Compound  Symmetry  Method  Remark  ΔH<sub>mix</sub> relative to FrMnBr<sub>3</sub> (P63/mmc) and CsMnBr<sub>3</sub> (P63/mmc) [meV per atom]
FrCsMn2Br6  P-6m2  LDA+U+SOC  not the ground state; doubtful: it includes the strain energy of another functional's geometry  -0.092